1. ordinary near-interfacial Si-Si bond in atomistic model 3 of SiO2 on a Si(001) substrate, 1.6 Å into the Si from interface 1, total charge 0, reaction: Si-Si + HCl → Si-Cl + H-Si: HISS (remark: one path at one site in one model; more than one step, with one saddle converged; not checked against measurements) energy of the transition state with respect to the neutral site plus free HCl 2.33 eV